compound; system; functional; remark; result
Ru thermal ALD on the Ru(101̄5) surface with sequential Ru(cymene)(chd), O₃ and H₂ pulses; doses: 10 Pa for 2 s then 100 Pa for 10 s then 100 Pa for 10 s, with 5 s purges, chd: 1,3-cyclohexadiene, cymene: p-cymene; a mean-field microkinetic model on RPBE//rev-vdW-DF2 (worse than guessing on published processes); "this model missed its lab check; every site acts as a step edge in the model; the precursor already loosens a ligand as it lands; the model has no sink for the precursor's carbon, so any that stays limits growth; near this end, the lack of growth may be false, as a ligand can't leave in the model"; lower limit of the ALD temperature window (scanned from 50 to 400 °C) 100 °C
CoCl₂/HCOOH thermal ALD process for Co on Co(0001); doses: 10 Pa for 2 s then 100 Pa for 10 s, with 5 s purges; a mean-field microkinetic model on optB88-vdW//rev-vdW-DF2 (worse than guessing on published processes); "this model missed its lab check; growth may be false or begin too cold, as the functionals may put it too far downhill"; "lower limit of the ALD temperature window (scanned from 50 to 400 °C) 300 °C; ALD window upper limit (scan range 50–400 °C) 325 °C"